{"formula": "WVS2Se2", "sg": "P3m1", "xc": "vdW-DF-C09", "average DOS within approximately ±0.4 eV of the Fermi level [states/eV per atom]": 0.332, "spin polarization P close to the Fermi level [%]": -14.87, "max. atomic spin moment ms [μ_B]": 0.668}
{"formula": "NbO", "sg": "Pm-3m", "case": "neutral O vacancy, 24-atom cell", "xc": "DFT (PBE)", "average DOS within approximately ±0.4 eV of the Fermi level [states/eV per atom]": 0.405}
{"formula": "V3S4", "sg": "P6_3/m", "xc": "DFT (PBEsol)", "average DOS within approximately ±0.4 eV of the Fermi level [states/eV per atom]": 0.568}
{"formula": "In2AlP2Sb", "sg": "P3m1", "xc": "PBE+D4", "average DOS within approximately ±0.4 eV of the Fermi level [states/eV per atom]": 0.083}
{"formula": "Ga3In2Sb5", "sg": "R3m", "xc": "DFT (r2SCAN)", "remark": "doubtful", "average DOS within approximately ±0.4 eV of the Fermi level [states/eV per atom]": 0.024}
{"formula": "RhCo", "sg": "P-6m2", "xc": "DFT (PBEsol)", "average DOS within approximately ±0.4 eV of the Fermi level [states/eV per atom]": 1.219, "spin polarization P close to the Fermi level [%]": -16.40, "max. atomic spin moment ms [μ_B]": 1.944}
{"formula": "SnSi5", "sg": "P-3m1", "case": "neutral vacant Si site (site 5 of 5), cell size N_atoms = 36", "xc": "vdW-DF-C09", "average DOS within approximately ±0.4 eV of the Fermi level [states/eV per atom]": 0.171}
{"formula": "Nb2CS2", "case": "Sb on the S site in a sheet, doped with 25% antimony", "xc": "PBEsol+SOC", "average DOS within approximately ±0.4 eV of the Fermi level [states/eV per atom]": 0.324}
{"formula": "WHf3Se8", "sg": "Pmm2", "xc": "PBE+D3(BJ)", "average DOS within approximately ±0.4 eV of the Fermi level [states/eV per atom]": 0.417}
{"formula": "Pt3Hg", "sg": "Pm-3m", "xc": "WC", "average DOS within approximately ±0.4 eV of the Fermi level [states/eV per atom]": 0.893}
{"formula": "TiTa2AlC2", "sg": "P3m1", "case": "Nb on the Ta site (site 2 of 4), doped with 25% niobium", "xc": "WC", "average DOS within approximately ±0.4 eV of the Fermi level [states/eV per atom]": 0.337}
{"formula": "CaMgGe2Si2", "sg": "R3m", "case": "Bi on the Ge site (site 2 of 2), 1 in every 8 substituted", "xc": "DFT (LDA)", "average DOS within approximately ±0.4 eV of the Fermi level [states/eV per atom]": 0.298}
{"formula": "WMo3N4", "sg": "P-6m2", "case": "neutral N interstitial, 32-atom cell", "xc": "DFT (LDA)", "average DOS within approximately ±0.4 eV of the Fermi level [states/eV per atom]": 0.360}
{"formula": "AlCu", "sg": "P-6m2", "xc": "vdW-DF-C09", "remark": "doubtful", "average DOS within approximately ±0.4 eV of the Fermi level [states/eV per atom]": 0.235}
{"formula": "YB4", "sg": "P4/mbm", "case": "F on the B site (site 2 of 3), 1 in every 32 substituted", "xc": "DFT (LDA)", "average DOS within approximately ±0.4 eV of the Fermi level [states/eV per atom]": 0.145}
{"formula": "fluorite-type LuH2", "sg": "Fm-3m", "case": "neutral vacant Lu site, cell size N_atoms = 24", "xc": "vdW-DF-C09", "average DOS within approximately ±0.4 eV of the Fermi level [states/eV per atom]": 0.181}
{"formula": "CuS2", "sg": "Pa-3", "xc": "DFT (PBE)", "average DOS within approximately ±0.4 eV of the Fermi level [states/eV per atom]": 0.506}
{"formula": "V2TaNbO8", "sg": "Immm", "xc": "DFT (PBEsol)", "average DOS within approximately ±0.4 eV of the Fermi level [states/eV per atom]": 0.528, "spin polarization P close to the Fermi level [%]": 85.94, "max. atomic spin moment ms [μ_B]": 1.523}
{"formula": "Ti2SeS2Te", "sg": "P3m1", "xc": "DFT (LDA)", "average DOS within approximately ±0.4 eV of the Fermi level [states/eV per atom]": 0.618, "alloy formation enthalpy from the P3m1 parent compounds Ti2Se3Te and Ti2S3Te [meV/atom]": -11.10}
{"formula": "L12 AuCu3", "sg": "Pm-3m", "case": "neutral Au vacancy, 32-atom cell", "xc": "WC", "average DOS within approximately ±0.4 eV of the Fermi level [states/eV per atom]": 0.292}
{"formula": "PtCu4", "sg": "Immm", "case": "neutral Pt on the Cu site (next to 8 Cu and 4 Pt), cell size N_atoms = 35", "xc": "DFT (r2SCAN)", "average DOS within approximately ±0.4 eV of the Fermi level [states/eV per atom]": 0.367}
{"formula": "Na2Mn2PAs", "sg": "P4mm", "xc": "DFT (PBEsol)", "average DOS within approximately ±0.4 eV of the Fermi level [states/eV per atom]": 0.594, "spin polarization P close to the Fermi level [%]": -18.74, "max. atomic spin moment ms [μ_B]": 1.518}
{"formula": "CoNiSi4", "sg": "P4/mmm", "xc": "vdW-DF", "average DOS within approximately ±0.4 eV of the Fermi level [states/eV per atom]": 0.193}
{"formula": "Ba2PdO3", "sg": "Immm", "case": "neutral vacant Pd site, cell size N_atoms = 30", "xc": "DFT (r2SCAN)", "average DOS within approximately ±0.4 eV of the Fermi level [states/eV per atom]": 0.367}